Calculated properties

* O10 P3 Rb1 Zn2 (C2/c): r2SCAN shifted to the HSE06 gap refractive index at 589 nm in a direction 18° from the a axis 1.53, refractive index at 589 nm for light polarized along b 1.54, principal refractive index at 589 nm (axis inclined 44° to c) 1.55
* C7H5NOS (P-1): r2SCAN+rVV10 shifted to the HSE06 gap principal refractive index at 589 nm (axis inclined 35° to c) 1.71, n(589 nm) for E ⊥ bc 2.02, refractive index at 589 nm in a direction 46° from the b axis 2.20